RPBE predicts that Al<sub>4</sub>SiO<sub>8</sub> in C2/m has a theoretical band gap of 4.7 eV. In the lab, Al4SiO8 (mullite, Pbam) shows a band gap of 7.7 eV (single crystal, electron energy loss). PBE gives a neutral vacant Ge site (Va<sub>Ge</sub>) (site 5 of 6) in SnGe<sub>3</sub> in P3m1 (32-site supercell) a theoretical ε(lowest unoccupied) − ε(highest occupied) of 0.000 eV. r2SCAN predicts that a neutral vacant W site (Va<sub>W</sub>) (next to 10 Si) in W<sub>2</sub>GeSi<sub>3</sub> in Cmmm (24-site supercell) has a DOS within ~0.4 eV of E<sub>F</sub> of 0.211 states/eV per atom. r2SCAN gives PaIr<sub>3</sub> in P4/mmm (with +2.4% equibiaxial strain applied parallel to (001)) a DOS within ~0.4 eV of E<sub>F</sub> of 0.515 states/eV per atom. PBE gives In<sub>4</sub>GaSb<sub>5</sub> in I-4 an a of 10.35 Å and a unit-cell edge length c of 6.552 Å. PBEsol predicts that the (100) Ga<sub>3</sub>SbS<sub>4</sub> surface in I4/mmm (slab thickness = 8.1 Å) has an electron work function of 4.3 eV. PBE gives the (110) surface of Fe3PtPd2 in P4/mmm (7.7 Å film) a net magnetization of 1.7 μB/atom. PBEsol gives Ti<sub>3</sub>SiO<sub>8</sub> in Immm a mean high-frequency relative permittivity of 6.992 and a static refractive index n(0) averaged over directions of 2.644. HSE06 predicts that the (11-20) ScGaN<sub>2</sub> surface in P3m1 (slab thickness = 5.0 Å) has a CBM depth below vacuum of 2.5 eV. PET-OMat-S+D3(BJ) (machine-learned potential) predicts that a neutral vacant Cd site (Va<sub>Cd</sub>) (site 5 of 6) in Cd<sub>6</sub>S<sub>3</sub>Se<sub>2</sub>Te in Cm (relative to the pure elements, supercell of 36 atoms) has a formation enthalpy of 3.0 eV. PW91 predicts that the (11-20) NbVN<sub>2</sub> surface in P-6m2 (slab thickness = 8.6 Å) (remark: doubtful: it includes the strain energy of another functional's geometry) has a specific surface energy of 2.8 J/m². PBEsol predicts that Na<sub>3</sub>VO<sub>4</sub> in I-42m has an a of 5.008 Å, a unit-cell edge length c of 9.520 Å, a D<sub>calc</sub> of 2.559 g/cm^3, a mean nearest-neighbour distance of 1.939 Å and a shortest interatomic distance d<sub>min</sub> of 1.720 Å. In the lab, Na3VO4 (cubic) shows a density of 2.722 g/cm³. r2SCAN predicts that a neutral vacant Sn site (Va<sub>Sn</sub>) in SnGe<sub>6</sub>Si in P3m1 (32-site supercell) has a mean radial shift ⟨Δr⟩ of the defect's first neighbours (negative if inward) of -0.314 Å and a largest atomic shift in the host crystal of 0.408 Å. LDA gives the (001) surface of Ge in P43212 (8.9 Å film, hydrogen-capped) a VBM depth below vacuum of 4.8 eV. PET-MAD-S 1.6 (machine-learned potential) predicts that a neutral vacant Ge site (Va<sub>Ge</sub>) (site 3 of 3) in SnGe<sub>5</sub>Se<sub>6</sub> in Pm (relative to the pure elements, supercell of 24 atoms) has a formation enthalpy of 0.1 eV. MS2 gives a neutral C interstitial defect (C<sub>i</sub>) in MoSi2-type FeAl<sub>2</sub> (relative to the pure elements, supercell of 27 atoms) (remark: doubtful: it includes the strain energy of another functional's geometry) a formation enthalpy of 3.1 eV. PBEsol predicts that Bi incorporated on the Se sublattice (Bi<sub>Se</sub>) in Zn<sub>2</sub>SeTe in R3m (14.3% Bi substitution) has an a of 4.175 Å, a unit-cell edge length c of 20.26 Å, a mean dopant–neighbour distance over the 4 closest atoms of 2.655 Å and a per-atom volume change ΔV/V<sub>0</sub> of 1.950 %. RPBE gives a neutral Li antisite on the Ta site (Li<sub>Ta</sub>) in Li<sub>2</sub>TaNbO<sub>6</sub> in R3 (40-site supercell) a net spin magnetization integrated over the cell of 4 μB and a largest local spin magnetic moment μ<sub>spin</sub> of 0.829 μB. rev-vdW-DF2 gives an isolated sheet of InS in P6<sub>3</sub>/mmc (N = 2 layers) a theoretical band gap of 1.3 eV. Experimentally, bulk InS (β, orthorhombic, Pnnm) has a band gap of 2.07 eV (indirect). PBEsol predicts that HfTi3N4 in Pmmm has a DOS within ~0.4 eV of E<sub>F</sub> of 0.386 states/eV per atom. PBEsol gives a neutral Cr vacancy in TaMo2CrN4 in P-6m2 (32-atom cell) a mean radial shift ⟨Δr⟩ of the defect's first neighbours (negative if inward) of 0.056 Å and a largest atomic shift in the host crystal of 0.156 Å. HSE06 gives As incorporated on the Te sublattice (As<sub>Te</sub>) in a sheet of Sb<sub>2</sub>Se<sub>2</sub>Te (on 1 of 7 sublattice sites) (remark: doubtful: the k-points may have missed a band edge, or a crossing of bands) a theoretical ε(lowest unoccupied) − ε(highest occupied) of 0.102 eV. r2SCAN predicts that TiCoGe in P-62m has a net magnetization of 0.1 μB/atom. PBE predicts that the (010) surface of CdZn2O3 in Imm2 (10.2 Å film) has a specific surface energy of 0.8 J/m².